When CoTi7N8 (#225) is calculated with r2SCAN (remark: the magnetic order is undecided), the magnetic moment is 0.16 μB per atom.

We ran r2SCAN on HfCoH2 (#63) and found that its magnetic moment is 0.00 μB per atom.

When Rb4Hf2B7N7F12 (#143) is calculated with r2SCAN, the magnetic moment is 0.00 μB per atom.

We ran r2SCAN on MgHf7O6N6 (#205) and found that its magnetic moment is 0.00 μB per atom.